{"formula": "Pd7Zn", "sg": "I4/mmm", "xc": "DFT-HSE06", "formation energy [eV/atom]": -0.24}